| crystal | case | theory | remark | result |
|---|---|---|---|---|
| Cl/O/Ru(0001) coadsorption system (11.9 Cl/nm² added to 1/4 ML of hcp-site O in a 2×2 pattern) | reaction HCl(g) → Cl(surface) + 1/2 H2(g), A = 1.01 nm² per surface cell | rev-vdW-DF2//r²SCAN+rVV10 | r2SCAN+rVV10 missed its lab check; a rebuilt layer, which a real surface needn't reach | average ΔE of reaction over the coverage range from zero to the present coverage -0.40 eV |
| AlH(CH3)/γ-TiAl(110) (Al-terminated) | - | RPBE//rev-vdW-DF2 | the same calculation in rev-vdW-DF2 missed its lab check | formation energy with respect to solid Al and gas-phase CH4 0.02 eV |